Cu₃La₂Sr₂O₁₀ [I4/mmm, No. 139] / r²SCAN / largest atomic moment 0.54 μB / magnetisation 0.00 T / size of the spin polarisation at Fermi level 0.00 % / lead of parallel spins over the best other order -10 meV per magnetic atom
Mo₁₂Lu₇GdO₄₈ [P1, No. 1] / r²SCAN / density 6.20 g/cm³ / energy above competing phases 8 meV/atom / cohesive energy 6.20 eV/atom
Pb₃₁TeSe₃₂ [C2/m, No. 12] / HSEsol / theoretical band gap 0.28 eV
GaInCs₂O₄ [I4̄, No. 82] / HSE06 / volume 19.5 Å³/atom
GaInBiLaO₆ [Pc, No. 7] / HSE06 / theoretical band gap 4.20 eV
In₂SiO₄F₂ [Pnma, No. 62] / an optimally tuned hybrid (PBE-based, with a spin-orbit correction) / theoretical excess of the least direct gap over the band gap, by the optimally tuned hybrid 0.29 eV
WTa₂CsTeSe₃S₂ (1 0 0) surface [Pmm2, No. 25] / r²SCAN / adsorption energy of H by r2SCAN 0.67 eV
TiSe₃ [Pcca, No. 54] / rev-vdW-DF2 / volume 22.0 Å³/atom